DFT results

crystal, system, method, remark, result
dissociation of IO₂ into IO and O in the gas phase, -, B2GP-PLYP-D3(BJ)//ωB97X-D3(BJ), not checked against measurements, BDE(0 K) 2.56 eV
product complex of the gas-phase abstraction MoH2Cp2 + Cl → MoHCp2 + HCl, doublet, PW6B95-D3(BJ)//ωB97X-D3(BJ), not checked against measurements, enthalpy relative to the separated reactants at 298 K -181.7 kJ/mol